Calculations on a silicon-on-cobalt antisite in Co1 Si2 (Fm$\bar{3}$m) with RPBE + dilute-defect thermodynamics (remark: not checked against measurements) yield a low-T effective defect formation energy, E$_{f}$^eff, for the on-stoichiometry crystal of 0.54 eV.
Calculations on the vanadium self-interstitial in Al3 V1 (I4/mmm) (D022 structure) with r2SCAN + dilute-defect thermodynamics (remark: not checked against measurements; a host atom left its site as it relaxed; may not be converged with the cell's size) yield a low-T effective defect formation energy, E$_{f}$^eff, for the on-stoichiometry crystal of 5.43 eV.
With RPBE + dilute-defect thermodynamics, we obtain for a vacancy on the aluminum sublattice in Al2 La1 (Fd$\bar{3}$m) (remark: not checked against measurements) a low-T effective defect formation energy, E$_{f}$^eff, for the on-stoichiometry crystal of 1.28 eV.
Calculations on the silicon self-interstitial in Co1 Si1 (P2$_{1}$3) (having pushed one Co off its site) with PBEsol + dilute-defect thermodynamics (remark: not checked against measurements; may not be converged with the cell's size) yield a low-T effective defect formation energy, E$_{f}$^eff, for the on-stoichiometry crystal of 6.51 eV.
Calculations on interstitial W in Al5W (P6322) with r2SCAN + dilute-defect thermodynamics (remark: not checked against measurements; a host atom left its site as it relaxed; may depend on the cell's size) yield a low-T effective defect formation energy, E$_{f}$^eff, for the on-stoichiometry crystal of 6.20 eV.
With PBEsol + dilute-defect thermodynamics, we obtain for a silicon-on-nickel antisite in Ni2 Si1 (Pnma) (the 4c Ni site whose nearest neighbor is Si at 2.32 Å) (remark: not checked against measurements) a low-T effective defect formation energy, E$_{f}$^eff, for the on-stoichiometry crystal of 2.34 eV.
With PBEsol + dilute-defect thermodynamics, we obtain for a gold-on-aluminum antisite in Al2 Au1 (Fm$\bar{3}$m) (remark: not checked against measurements) a low-T effective defect formation energy, E$_{f}$^eff, for the on-stoichiometry crystal of 1.34 eV.
With RPBE + dilute-defect thermodynamics, we obtain for a vacancy on the aluminum sublattice in Al2 Cu1 (I4/mcm) (remark: not checked against measurements) a low-T effective defect formation energy, E$_{f}$^eff, for the on-stoichiometry crystal of 1.17 eV.
Calculations on a vacancy on the aluminum sublattice in Al6 Re1 (Cmcm) (the 8f Al site) with r2SCAN + dilute-defect thermodynamics (remark: not checked against measurements) yield a low-T effective defect formation energy, E$_{f}$^eff, for the on-stoichiometry crystal of 1.23 eV.
Calculations on the aluminum self-interstitial in Al1 Zr1 (Cmcm) with r2SCAN + dilute-defect thermodynamics (remark: not checked against measurements) yield a low-T effective defect formation energy, E$_{f}$^eff, for the on-stoichiometry crystal of 2.73 eV.
With PBEsol + dilute-defect thermodynamics, we obtain for Al on Pt's site in PtAl (P213) (remark: not checked against measurements; may not be converged with the cell's size) a low-T effective defect formation energy, E$_{f}$^eff, for the on-stoichiometry crystal of 2.26 eV.
With r2SCAN + dilute-defect thermodynamics, we obtain for a vacancy on the titanium sublattice in Al2 Ti1 (Cmmm) (with the a axis shorter than b) (remark: not checked against measurements) a low-T effective defect formation energy, E$_{f}$^eff, for the on-stoichiometry crystal of 1.39 eV.
With RPBE + dilute-defect thermodynamics, we obtain for Si on Pt's site in PtSi (Pnma) (remark: not checked against measurements; the crystal distorts easily, so it may depend on the cell) a low-T effective defect formation energy, E$_{f}$^eff, for the on-stoichiometry crystal of 1.76 eV.
With RPBE + dilute-defect thermodynamics, we obtain for the aluminum self-interstitial in Al3 Zr1 (Pm$\bar{3}$m) (remark: not checked against measurements) a low-T effective defect formation energy, E$_{f}$^eff, for the on-stoichiometry crystal of 3.32 eV.
Calculations on Ta on Al's site in Al3Ta (I4/mmm) (the 4d Al site, D022 structure) with RPBE + dilute-defect thermodynamics (remark: not checked against measurements) yield a low-T effective defect formation energy, E$_{f}$^eff, for the on-stoichiometry crystal of 1.52 eV.
With RPBE + dilute-defect thermodynamics, we obtain for the lutetium self-interstitial in Al2 Lu1 (Fd$\bar{3}$m) (having pushed one Al off its site) (remark: not checked against measurements; may not be converged with the cell's size) a low-T effective defect formation energy, E$_{f}$^eff, for the on-stoichiometry crystal of 4.54 eV.
Calculations on an aluminum-on-gold antisite in Al1 Au1 (P2$_{1}$/m) (the 2e Au site whose nearest neighbor is Al at 2.59 Å, cell with β = 92°) with PBEsol + dilute-defect thermodynamics (remark: not checked against measurements) yield a low-T effective defect formation energy, E$_{f}$^eff, for the on-stoichiometry crystal of 0.96 eV.
With RPBE + dilute-defect thermodynamics, we obtain for the ruthenium self-interstitial in Ru2 Si1 (Pnma) (having pushed one Si off its site) (remark: not checked against measurements; may depend on the cell's size) a low-T effective defect formation energy, E$_{f}$^eff, for the on-stoichiometry crystal of 3.37 eV.
With RPBE + dilute-defect thermodynamics, we obtain for Rh vacancy in RhSi (Pnma) (remark: not checked against measurements) a low-T effective defect formation energy, E$_{f}$^eff, for the on-stoichiometry crystal of 1.95 eV.
Calculations on a silicon-on-titanium antisite in Si1 Ti1 (Pnma) with r2SCAN + dilute-defect thermodynamics (remark: not checked against measurements) yield a low-T effective defect formation energy, E$_{f}$^eff, for the on-stoichiometry crystal of 3.70 eV.
With RPBE + dilute-defect thermodynamics, we obtain for Os on Al's site in OsAl (Pm-3m) (remark: not checked against measurements; it's magnetic in only some functionals) a low-T effective defect formation energy, E$_{f}$^eff, for the on-stoichiometry crystal of 0.98 eV.
Calculations on a vacancy on the silicon sublattice in Mo3 Si1 (Pm$\bar{3}$n) with PBEsol + dilute-defect thermodynamics (remark: not checked against measurements) yield a low-T effective defect formation energy, E$_{f}$^eff, for the on-stoichiometry crystal of 3.02 eV.
With r2SCAN + dilute-defect thermodynamics, we obtain for a vacancy on the molybdenum sublattice in Mo1 Si2 (I4/mmm) (remark: not checked against measurements) a low-T effective defect formation energy, E$_{f}$^eff, for the on-stoichiometry crystal of 2.46 eV.
With RPBE + dilute-defect thermodynamics, we obtain for a titanium-on-aluminum antisite in Al3 Ti1 (I4/mmm) (the 4d Al site, D022 structure) (remark: not checked against measurements) a low-T effective defect formation energy, E$_{f}$^eff, for the on-stoichiometry crystal of 1.62 eV.